First-principles data

[r2SCAN] W on an interfacial Si site (coherent interface, C54 TiSi2(001) / O-terminated α-quartz SiO2(0001)), substituting at Si site lying 1.6 Å from the interface plane, 1 solute per 0.59 nm² of interface area, 1:1 surface unit-cell matching, 0.1° relative rotation, SiO2 strains -2.9% and -3.4%, a ≤ b ≤ c axis order (remark: not checked against measurements; an idealized interface, with no sites tried inside the SiO2; may not be fully relaxed): segregation energy relative to a substitutional site in bulk TiSi2 (negative = favorable segregation) = -0.91 eV
[PBEsol] tungsten substituted on a Ti site at the CSL interface between C54-type TiSi2(001) and Si-terminated 3C-SiC(111), solute coverage of one atom per 0.59 nm², surface unit cells matched 3:7, relative rotation 10.7°, 1.6% and 1% strain on SiC, a < b < c setting (remark: not checked against measurements; an idealized interface, with no sites tried inside the SiC): segregation energy at the most stable site, relative to a substitutional site in bulk TiSi2 (negative = favorable segregation) = 0.05 eV
[rev-vdW-DF2] C54 TiSi2(001)/bilayer-graphene coincidence interface with Co at a substitutional Ti site, solute coverage 1 atom/0.59 nm², coincidence of 1:4 surface cells, twist angle 0.1°, in-plane strain in graphene of -2.8% and -3.4%, axes ordered a < b < c (remark: not checked against measurements; an idealized interface, with no sites tried inside the graphene): segregation energy at the most stable site, relative to a substitutional site in bulk TiSi2 (negative = favorable segregation) = -1.08 eV
[PBEsol] P-for-Si substitutional defect at the coincidence heterointerface between C54 TiSi2(001) and Ti-terminated TiN(111), solute coverage of one atom per 1.38 nm², surface unit cells matched 7:19, relative rotation 4.2°, -3.1% and -3.6% strain on TiN, a < b < c setting (remark: not checked against measurements; an idealized interface, with no sites tried inside the TiN; the host has moments that may be an artifact; the interface was relaxed in a higher electronic state): segregation energy at the most stable site, relative to a substitutional site in bulk TiSi2 (negative = favorable segregation) = -0.53 eV
[r2SCAN] substitutional Mn on Si sites at the (131) twin boundary of C54-TiSi2, substituted atom: Si, distance to boundary plane: 3.2 Å, area per solute: 0.73 nm², axis convention: a < b < c (remark: not checked against measurements): segregation energy relative to a substitutional site in bulk TiSi2 (negative = favorable segregation) = -0.35 eV